Calculated properties

When CaAuBi (P6_3mc) is calculated with EV93, the density of states within about 0.2 eV of the Fermi energy is 0.136 states/eV per atom. When CaFe2Si2 (I4/mmm) is calculated with LDA, the density of states within about 0.2 eV of the Fermi energy is 0.917 states/eV per atom, the spin polarization ratio near the Fermi energy is -54.59 % and the maximum local spin moment is 1.365 μB. When Zr2AuAg (Pmm2) is calculated with vdW-DF-cx, the density of states within about 0.2 eV of the Fermi energy is 1.032 states/eV per atom and the Fermi-surface average of vF is 3.385 10⁵ m/s. When V2CrFe (Fm-3m) is calculated with vdW-DF, the density of states within about 0.2 eV of the Fermi energy is 0.543 states/eV per atom and the Fermi-surface average of vF is 2.628 10⁵ m/s.